Calculated properties

Calculations on H2O adsorbed on a full inhibitor layer of ethanol (bound by EtOH + OH* → C2H5O* + H2O; 4.5 per nm²) on hydroxylated m-ZrO$_2$(-111) with 4.5 bridging OH/nm² (1.33 nm² periodic slab model) with transition-state theory on optB88-vdW//r2SCAN+rVV10 (remark: r2SCAN+rVV10 missed its lab check on layers' densities and losses) yield an Arrhenius E$_a$ for molecular desorption at 250 °C of 1.06 eV, a log10 of the molecular desorption rate constant in s⁻¹ at 150 °C of 4.2, a log10 of the molecular desorption rate constant in s⁻¹ at 250 °C of 6.6, a log10 of the molecular desorption rate constant in s⁻¹ at 350 °C of 8.3 and a log10 of the molecular desorption rate constant in s⁻¹ at 450 °C of 9.5.